Task: estimate the r2SCAN, from the Fermi surface result for Hf2SbTi (Cmcm, no. 63).
Answer: average plasma frequency 2.91 eV

Task: estimate the r2SCAN, from the Fermi surface result for W3NiP2 (P21/m).
Answer: average plasma frequency 3.16 eV

Task: estimate the PBE, from the Fermi surface result for Mo3PSi2Zr3 (P-62m, no. 189).
Answer: average plasma frequency 2.74 eV

Q: What does r2SCAN, from the Fermi surface give for CMn2SiTh (Cmcm, no. 63)?
A: The average plasma frequency is 0.73 eV.

Task: estimate the r2SCAN+rVV10, from the Fermi surface result for C2HgIr2La3 (Pmmm, no. 47).
Answer: average plasma frequency 4.38 eV

Task: estimate the r2SCAN+rVV10, from the Fermi surface result for TaTe4 (P4/mcc, no. 124).
Answer: average plasma frequency 2.43 eV

Q: What does r2SCAN+rVV10, from the Fermi surface give for LiScNi2Sb2 (P-4m2)?
A: The average plasma frequency is 4.11 eV.

Task: estimate the r2SCAN, from the Fermi surface result for Cu2IY2 (P-6m2, no. 187).
Answer: average plasma frequency 2.68 eV